Simulation summary

a short-circuited IrAl(110)/Hf$_{0.5}$Zr$_{0.5}$O$_2$(001)/IrAl(110) capacitor with a ferroelectric Pca2_1 film (8 cation planes thick, ordered alloy, CsCl-type IrAl strained to fit the film, abrupt single-domain model, polarization counted from cubic fluorite, polarized from bottom to top, with one O moved from the film's outermost layer into the electrode at the top interface, one per 79 Å², neutral cell) was studied in RPBE on r²SCAN+rVV10 geometries (remark: the same calculation in r2SCAN+rVV10 missed its lab check; an electrode reconstructed; the defect may be spread over several sites), where its energy to move that O into the electrode equals 3.32 eV.

a shorted capacitor of polar (Pca21) HfO2 (001) between IrAl(110) electrodes (8 cation planes thick, CsCl-type IrAl strained to fit the film, abrupt single-domain model, polarization counted from cubic fluorite, polarized from bottom to top, with one O moved from the film's outermost layer into the electrode at the top interface, one per 79 Å², neutral cell) was studied in LDA on r²SCAN+rVV10 geometries (remark: the same calculation in r2SCAN+rVV10 missed its lab check), where its energy to move that O into the electrode equals 3.48 eV.

Within PBEsol with a finer k-mesh on r²SCAN+rVV10 geometries, a shorted capacitor of polar (Pca21) ZrO2 (001) between RuAl(110) electrodes (8 cation planes thick, CsCl-type RuAl strained to fit the film, abrupt single-domain model, polarization counted from cubic fluorite, polarized from bottom to top, with one O moved from the film's outermost layer into the electrode at the bottom interface, one per 80 Å², neutral cell) (remark: the same calculation in r2SCAN+rVV10 missed its lab check) is found to have an energy to move that O into the electrode of 2.29 eV.

Within PBEsol on r²SCAN+rVV10 geometries, a zero-bias MIM junction of FE ZrO$_2$(001) (Pca2_1) with Al(110) on both sides (8 cation planes thick, fcc Al strained to fit the film, abrupt single-domain model, polarization counted from cubic fluorite, polarized from bottom to top, with one O moved from the film's outermost layer into the electrode at the top interface, one per 80 Å², neutral cell) (remark: the same calculation in r2SCAN+rVV10 missed its lab check; the electrode is strained by up to 6.5%; an electrode reconstructed) is found to have an energy to move that O into the electrode of 0.29 eV.

a shorted capacitor of polar (Pca21) HfO2 (001) between Si-ended MoSi2(001) electrodes (8 cation planes thick, tetragonal MoSi2 strained to fit the film, abrupt single-domain model, polarization counted from cubic fluorite, polarized from bottom to top, with one O moved from the film's outermost layer into the electrode at the bottom interface, one per 52 Å², neutral cell) was studied in LDA on r²SCAN+rVV10 geometries (remark: the same calculation in r2SCAN+rVV10 missed its lab check), where its energy to move that O into the electrode equals 3.42 eV.

Within PBEsol on r²SCAN+rVV10 geometries, a short-circuited RuO$_2$(100)/Hf$_{0.5}$Zr$_{0.5}$O$_2$(001)/RuO$_2$(100) capacitor with a polar Pca2_1 film and O-terminated electrodes (8 cation planes thick, ordered alloy, rutile RuO2 strained to fit the film, abrupt single-domain model, polarization counted from cubic fluorite, polarized from bottom to top, with one O moved from the film's outermost layer into the electrode at the top interface, one per 79 Å², neutral cell) (remark: the same calculation in r2SCAN+rVV10 missed its lab check; the film became distorted at an interface) is found to have an energy to move that O into the electrode of 4.66 eV.